First-principles data

Crystal	Space group	Functional	Lowest optical phonon frequency at Γ (imaginary shown as negative) [1/cm]
Ga3TeSeS	Cm	PET-OMAD-S+D3(BJ) (machine-learned potential)	46.48
PtRh2Ir	R-3m	PET-OMat-S (machine-learned potential)	62.87
Ga2RhMg3	Immm	DFT (PBEsol)	74.72
YZr4Ru5	P4/mmm	DFT (PBEsol)	51.20
Bi2Y2Ba2S	I4/mmm	DFT (PBEsol)	46.46
Co2Ti3	P4/mmm	PET-OMat-S (machine-learned potential)	65.46
Co3CuAl4	P2/m	MACE-MPA-0 (machine-learned potential)	106.2
ZnAg4Sc5	P4/mmm	DFT (PBEsol)	55.00